At the r2SCAN+rVV10 level, Zr2Se3 [C2/m] shows a total magnetic moment per atom of 0.00 Bohr magnetons per atom. At the r2SCAN+rVV10 level, a (310) slab of orthorhombic HgCd₂Te₂Se [Cmc2₁] shows a surface energy per unit area of 0.32 J m⁻². At the r²SCAN level, tetragonal ZnIn₂SiAs₄ [I-42m] shows a shear modulus of 36 GPa and a Young's modulus (Y) of 91 GPa. At the the RPA on the bulk modulus (on r2SCAN's orbitals) level, cubic TaTc [Pm-3m] shows a RPA bulk modulus of 272 GPa. At the r²SCAN level, rhombohedral Bi₂MgSnO₆ [R3] shows a K_0 of 93 GPa. At the r²SCAN level, Dy2OsGa3 [P63/mmc] (remark: 4f moments left out) shows a total magnetic moment per atom of 0.00 Bohr magnetons per atom. At the r²SCAN level, Cu3Au-type CrPt₃ shows a calculated band gap E_g of 0.00 eV. According to r²SCAN, a (301) slab of tetragonal Mo₃B₂ [P4/mbm] has a surface energy per unit area of 3.11 J m⁻².